Computed values

- 4H-SiC, Cu incorporated on the Si sublattice, 2b site, CN = 4 (C), d_avg = 1.89 Å: DD-RSH-CAM nearest-neighbour distance dNN of Cu (neighbour: C), charge -2 2.01 Å, magnitude of the Cu displacement from its lattice site for defect charge -2 0.02 Å